## sinoite (N₂OSi₂), In_Si
DD-RSH-CAM results
remark: a lower state may be missing; this method missed its lab check on levels
luminescence band width at 300 K for capture of an electron by the defect with charge 0: 0.82 eV

## rutile O₂Sn, Li_Sn
DD-RSH-CAM results
emission linewidth at 300 K for hole capture by the -2 charge state: 0.71 eV

## 3C-CSi in F-43m, No. 216, Sr_Si
DD-RSH-CAM results
luminescence band width at 300 K for capture of an electron by the defect with charge +1: 0.39 eV

## GaP, vanadium-on-gallium substitution
hybrid DFT (HSE06) results
remark: this method missed its lab check on levels
emission linewidth at 300 K for hole capture by the -1 charge state: 0.26 eV